Computed values

Formula & Space group & Case & Theory & Remark & Result \\
\hline
tetragonal Cu$_{2}$MoSe$_{4}$ (copper molybdenum selenide) & I-42m & - & HSE06 & - & theoretical bandgap 1.6 eV \\
Ni4AgSe8 & F-43m & - & PBEsol & - & atomic volume 20 A^3/atom \\
trigonal Ba$_{3}$Mg$_{2}$Cu$_{2}$As$_{4}$ (barium magnesium copper arsenide) & P-3m1 & - & SevenNet-l3i5 (machine-learned potential) & - & G$_{H}$ 26.28 GPa; E$_{Hill}$ 66.90 GPa; elastic stiffness coefficient c$_{11}$ 88.08 GPa; elastic stiffness coefficient c$_{12}$ 34.71 GPa; elastic stiffness coefficient c$_{13}$ 30.20 GPa; elastic stiffness coefficient c$_{33}$ 77.11 GPa \\
cubic Zn$_{3}$PbTe$_{4}$ (zinc lead telluride) & Pm-3m & - & HSE06 & - & theoretical bandgap 0.0 eV \\
hexagonal intermetallic Pd$_{2}$Sn$_{3}$ & P6$_{3}$/mmc & - & PBEsol & - & atomic volume 21 A^3/atom \\
cubic intermetallic V$_{3}$Rh & Pm-3n & - & AM05 & doubtful & mean density of states in a window of roughly ±0.2 eV centred on E$_{F}$ 0.810 states/eV per atom \\
SrIrPdO6 & P312 & - & PBEsol & - & magnetic moment 0.3 μ_B/atom \\
rhombohedral Na$_{2}$MnTeO$_{6}$ & R3 & magnetic ordering: ferromagnetic & r2SCAN & doubtful & m$_{e}$* 1.20 m_0 \\